DFT results

Q: What does HSE06 hybrid DFT give for a near-interface N dangling bond with two Si back bonds for Si3N4 on polar-oriented GaN (2.4 Å into the amorphous Si3N4 from interface 2, the N face, (000-1), of GaN against Si3N4, total charge 0, reaction: N-H + H′2 → N-H′ + HH′) (remark: one path at one site in one model; an end point may not be fully relaxed; the path dips below its start; not checked against measurements)?
A: The reaction energy, ΔE is 0.00 eV.

Q: What does r2SCAN meta-GGA give for an O atom (bonded to 3 In; 3.06 Å from the defect) at an O vacancy holding one H (charge -1; as H on metal; the missing O was bonded to 3 In and 1 Zn; nearest metals Zn at 1.6 Å, In at 2.1 Å, In at 2.2 Å, In at 3.6 Å and In at 3.7 Å) in amorphous In-Ga-Zn-O (In:Ga:Zn = 4:1:1) (remark: such values missed their lab check; a learned potential made the glass; it may ionize in a larger cell; metals trap two of the electrons, and in HSE06 such forms are almost never as stable as charge +1; includes a lasting rearrangement of the glass)?
A: The ¹⁷O quadrupole coupling C_Q (eQV_zz/h) is 5.04 MHz and the electric-field-gradient (EFG) asymmetry η is 0.41.

Task: estimate the r2SCAN+rVV10 result for the reaction O-H* + HfCl4 → O-HfCl3* + HCl at a full inhibitor layer of ethanol (bound by EtOH + OH* → C2H5O* + H2O; 5.9 per nm²), less one molecule per cell, on amorphous HfO2 with 6.7 OH per 100 Å² of surface (supercell area of 1.19 nm²) (remark: one patch of a glass that a learned potential made).
Answer: Bader net atomic charge of the reacting O at the saddle point -1.30 e, Bader net atomic charge of the reacting H at the saddle point 0.39 e, Bader net atomic charge of the reacting Hf at the saddle point 2.47 e and Bader net atomic charge of the reacting Cl at the saddle point -0.39 e

Q: What does harmonic transition-state theory on rev-vdW-DF2 give for CCHO* + O* → CCO* + OH* on Mo(111) (remark: this method missed its lab check on barriers)?
A: The 200 °C forward rate constant per site at unit coverages, log10(k/s⁻¹) is 0.3, the 300 °C forward rate constant per site at unit coverages, log10(k/s⁻¹) is 2.5, the 400 °C forward rate constant per site at unit coverages, log10(k/s⁻¹) is 4.0 and the log₁₀(k_−1/s⁻¹), reverse step, per site with θ = 1 for each reacting adsorbate, T = 300 °C is 4.9.

Q: What does HSE06 hybrid DFT give for F occupying the oxygen site in amorphous 1:1:4 In-Ga-Zn oxide (O site originally coordinated by two Ga at 1.84 and 1.88 Å and two Zn at 2.02 and 2.25 Å) (remark: a learned potential made the glass; not checked against measurements; one site in one model; includes a lasting rearrangement of the glass)?
A: The ΔE_rxn of O vacancy filling (½F2 reference, charge 0 → +1, E_F = E_C, negative when favored) is -4.40 eV and the ΔE_rxn of O vacancy filling (½F2 reference, charge +2 → +1, E_F = E_C, negative when favored) is -4.67 eV.

Task: estimate the transition-state theory on rev-vdW-DF2//r2SCAN+rVV10 result for tris(dimethylamino)silane adsorbed on a full inhibitor layer of butanethiol (bound by BuSH → C4H9* + S* + ½ H2; 2.7 per nm²), less one molecule per cell, on clean (110) facet of W (1.48 nm² periodic slab, gas held at 10 Pa) (remark: not checked against measurements; with estimated vibrations).
Answer: base-10 logarithm of the equilibrium fractional coverage of the intact adsorbate at 250 °C, without reactions -7.2

Task: estimate the ωB97M-V//ωB97X-D3(BJ) result for electron-impact dissociative attachment of RuH(CO)4 gas forming Ru(CO)4 and H⁻ (remark: not checked against measurements).
Answer: thermochemical threshold E_th(0 K) 1.66 eV

Q: What does r2SCAN meta-GGA give for oxygen-deficient ferroelectric o-phase HfO2 (Pca2_1), uncompensated, O-site vacancy fraction 1.56% (-2% biaxially strained (111) film, modeled with a cell of Hf32O63) (remark: not checked against measurements)?
A: The mean static k value at fixed strain is 20.5, the static dielectric constant normal to the film at fixed strain is 22.1, the ε_∞ (mean) is 4.88, the static dielectric constant along the long a axis at fixed strain is 18.3, the constant-strain static dielectric constant, b-axis component is 22.1 and the low-frequency dielectric constant along [001], the polar axis, at constant strain is 21.2.

Task: estimate the rev-vdW-DF2 result for the reaction Al(EtCp)Cl* → AlCl* + (EtCp)* on Al/Co-terminated CoAl(110) (remark: this method puts whole depositions too far uphill).
Answer: energy change of the surface reaction, each species adsorbed on its own 0.12 eV

Task: estimate the optB88-vdW on rev-vdW-DF2 geometries result for an ordered monolayer of the thiol C11H24OS (R-SH → RS* + ½ H2, R = 11-hydroxyundecyl) on uncoated TiN(100) substrate (molecular coverage 3.74 nm⁻², 1 per periodic cell) (remark: not checked against measurements).
Answer: SAM formation energy per molecule vs the unfunctionalized surface and gas-phase precursor (negative if exothermic) -2.56 eV

Q: What does r2SCAN+rVV10 give for Ge-doped t-Hf0.5Zr0.5O2 (P42/nmc, 6.25% Ge on cation sites) (film constrained in plane to the (001) net of the polar phase, biaxially strained by -3%, own lowest-energy orientation, alloy modeled by one Hf15Zr15Ge2O64 SQS) (remark: not checked against measurements; the tetragonal cell is distorted, and is tetragonal only on average)?
A: The ε_∞ (mean) is 4.81.

Task: estimate the HSE06 on r2SCAN+rVV10 geometries result for t-phase ZrO2 (P42/nmc) with 3.12% Sr (cation-site basis) and 1.56% compensating O vacancies (O-site basis) (film constrained in plane to the (111) net of the polar phase, biaxially strained by -2%, own lowest-energy orientation, alloy modeled by one Zr31SrO63 SQS) (remark: not checked against measurements).
Answer: computed energy gap (counting any defect levels) 5.63 eV